Simulation summary

- α-cristobalite SiO2(101) with 4.9 Si-H per nm², reaction Si-H* + SiMe3(NMe2) → Si-SiMe3* + HNMe2 (SiMe3(NMe2) = (dimethylamino)trimethylsilane), 1.63 nm² cell: r2SCAN+rVV10 (remark: not checked against measurements) reaction energy (from the separated reactants to the adsorbed products) 0.34 eV, reaction energy (from the separated reactants to the separated products) 0.52 eV, desorption energy of the gaseous product 0.18 eV
- reaction Mo((CH3)3CN)2Cl2* + Si* → Mo((CH3)3CN)2Cl* + SiCl* on Mo(110): optB88-vdW//rev-vdW-DF2 (remark: this method puts whole depositions too far uphill) reaction energy (each species adsorbed separately) 0.75 eV
- TiNBr* dissociation into TiBr* and N* on the N/Ti-terminated TiN(100) surface: rev-vdW-DF2 (remark: this method puts whole depositions too far uphill) reaction energy (each species adsorbed separately) 2.96 eV
- reaction Ru(C2H5)Cp(CO)2* + H* → RuCp(CO)2* + C2H6* on Ru(10-15): optB88-vdW//rev-vdW-DF2 (remark: this method puts whole depositions too far uphill) reaction energy (each species adsorbed separately) -1.37 eV
- clean copper (111) surface, reaction MoCl5 → MoCl4* + Cl* at a full inhibitor layer of acetylacetone (enol) (bound by Hacac → C5H7O2* + ½ H2; 2.7 per nm²), less one molecule per cell,, in-plane cell area 1.48 nm²: r2SCAN+rVV10 (remark: not checked against measurements) reaction energy (from the separated reactants to the adsorbed products) -4.26 eV
- reaction cyclo[CH2CH2CH2CH2CH]* → cyclo[CH2CH2CH2CHCH]* + H* on Si-terminated TiSi(210) (axes b < c < a): RPBE//rev-vdW-DF2 (remark: not checked against measurements) reaction energy (each species adsorbed separately) 0.20 eV
- conversion of Al(CH₃CH(CH₂)CH₃)Cl₂(ad) to Al(CH₃CH(CH₂)CH₃)Cl(ad) + Cl(ad) on the mixed Al/Sc termination of Al₃Sc(111): RPBE//rev-vdW-DF2 (remark: this method puts whole depositions too far uphill) reaction energy (each species adsorbed separately) -0.26 eV
- decomposition of surface-bound CH₃C(CH₃)NH₂ to surface-bound CH₃C(CH₃)NH and hydrogen adatom on Rh(111): RPBE//rev-vdW-DF2 (remark: not checked against measurements) reaction energy (each species adsorbed separately) 0.09 eV